PbSnTe<sub>2</sub> (space group R-3m) by r²SCAN → cell volume per atom 33.7 A^3/atom
AgAlTeS (space group Cc) by HSE06 → theoretical smallest direct gap 2.43 eV, theoretical E<sub>g</sub>^SOC 2.37 eV
Na2UW2O10 (space group P-1) by r²SCAN → modulus of elasticity in shear 35 GPa, modulus of elasticity 87 GPa
Mg2InAsN4 (space group Pmn21) by r²SCAN → magnetization M 0.00 μ_B/atom
KCuZrS<sub>3</sub> (space group Cmcm) by r²SCAN → cell volume per atom 21.6 A^3/atom
Cd2SnSiP4 (space group I-4), pair: Si Sn by a learned potential, in random cells that it relaxed and DFT didn't → MLIP ordering energy (MLIP-relaxed cells, no DFT relaxation) 8 meV atom⁻¹
Ba<sub>2</sub>ZnO<sub>3</sub> (space group C2/c) by HSE06 → HSE06 Fermi surface complexity factor for electrons 1, HSE06 electron effective mass along the lightest direction 0.34 mₑ, effective mass m* of electrons along the axis of largest mass from the HSE06 hybrid functional 0.42 mₑ, smallest HSE06 direct gap between the first and second conduction bands near the band edge 0.64 eV, assured electron complexity factor (HSE06) 1, assured conduction-band density of states effective mass at the HSE06 level 0.37 mₑ
TaV<sub>3</sub>C<sub>2</sub> (space group Imma) by r2SCAN+rVV10 → D<sub>calc</sub> 8.44 g/cm^3, decomposition energy (negative if stable) 110 meV atom⁻¹, cohesive energy E<sub>c</sub> 6.94 eV per atom, total DOS at the Fermi energy 0.64 per eV per atom
IrB<sub>3</sub> (space group P6<sub>3</sub>/mmc) by r²SCAN → modulus of elasticity in shear 128 GPa, modulus of elasticity 337 GPa
Li<sub>3</sub>SbS<sub>4</sub> (lithium thioantimonate) (space group Pmn2<sub>1</sub>), (010)-oriented surface by r²SCAN → ionization potential 6.45 eV
YPt<sub>2</sub>In (space group P6<sub>3</sub>/mmc) by r²SCAN → bulk modulus B 135 GPa
Hf<sub>2</sub>Te<sub>3</sub> (space group R-3) by r²SCAN → theoretical E<sub>g</sub> 0.00 eV
Co<sub>2</sub>Ir (space group P-3m1) by r²SCAN → formation energy from the elements 0.09 eV per atom
Ba7CaCr8F40 (space group P1) by r2SCAN+U → D<sub>calc</sub> 4.66 g/cm^3, decomposition energy (negative if stable) 12 meV atom⁻¹
(101)-oriented Hf<sub>2</sub>Zr<sub>3</sub>N<sub>4</sub> surface (space group C2/m) by r²SCAN → work function Φ 2.86 eV
Ag5GeO4 (space group P21/c), (10-2) surface by r²SCAN → ionization potential 5.79 eV
YScMn3FeGe4 (space group Pmm2) by r²SCAN → magnetization M 0.57 μ_B/atom
Bi<sub>3</sub>SeBr<sub>7</sub> (space group P3m1) by a search for hops corrected in HSE06 (with a learned potential, which alone relaxed some or all structures) (remark: here with no correction for the supercell's size) → E<sub>m</sub>(V_Br) along the lowest-barrier path (HSE06) 0.345 eV
Pu2ZnBi4 (space group P-4m2) by r²SCAN → magnetization M 0.00 μ_B/atom
Zr27VTe26 (space group P-6m2) by GGA-PBEsol → theoretical E<sub>g</sub> 0.00 eV
InGeS3 (space group P-31m) by HSE06 → theoretical smallest direct gap 2.65 eV, theoretical E<sub>g</sub>^SOC 1.91 eV
MgCoGe<sub>2</sub>O<sub>6</sub> (space group C2/c) by r2SCAN+U → site magnetic moment (max.) 2.61 μ_B, J<sub>s</sub> 0.00 T, energy change from FM to the most stable non-FM ordering -2 meV per magnetic atom
ZnIn2O4 (space group P4122) by the study of doping limits (r2SCAN, against HSE06's band edges) → p-type doping limit above the VBM 2.10 eV
Zn<sub>8</sub>In<sub>8</sub>Al<sub>7</sub>BO<sub>32</sub> (space group Fmm2) by r2SCANh → theoretical E<sub>g</sub>^SOC 3.16 eV, D<sub>calc</sub> 5.69 g/cm^3, decomposition energy (negative if stable) 106 meV atom⁻¹
CaCu<sub>2</sub>SnSe<sub>4</sub> (space group I-42m) by r²SCAN → cell volume per atom 25.8 A^3/atom
(110)-oriented higher manganese silicide Mn<sub>4</sub>Si<sub>7</sub> surface by r²SCAN (remark: may be polar) → surface energy per unit area 1.83 J/m^2
Rb<sub>2</sub>In<sub>4</sub>O<sub>7</sub> (space group P-31m) by r²SCAN → D<sub>calc</sub> 6.05 g/cm^3, decomposition energy (negative if stable) 13 meV atom⁻¹, cohesive energy E<sub>c</sub> 4.15 eV per atom; vs measured: density = 6.04 g/cm³ (directly measured density)
Ge<sub>2</sub>SiSe<sub>6</sub> (space group Ibam) by HSE06 → theoretical smallest direct gap 1.97 eV, theoretical E<sub>g</sub>^SOC 1.77 eV
ordered BeSn<sub>0.875</sub>Si<sub>0.125</sub>As<sub>1.5</sub>P<sub>0.5</sub> (space group P1) by r2SCANh → theoretical E<sub>g</sub>^SOC 1.39 eV, D<sub>calc</sub> 4.81 g/cm^3, decomposition energy (negative if stable) 22 meV atom⁻¹
Ti<sub>3</sub>SnO<sub>8</sub> (space group P2) by G0W0 with the Bethe-Salpeter equation (from r2SCAN) → G0W0-BSE energy of the first direct exciton 3.94 eV, theoretical electron–hole binding energy counted in the optical gap E<sub>opt</sub> 0.43 eV
Ti<sub>4</sub>MoC<sub>5</sub> (space group R-3m) by r²SCAN → cell volume per atom 10.2 A^3/atom
Mg5Ta3N8 (space group R-3m), neutral N vacancy, N-rich by r²SCAN → defect formation energy 3.62 eV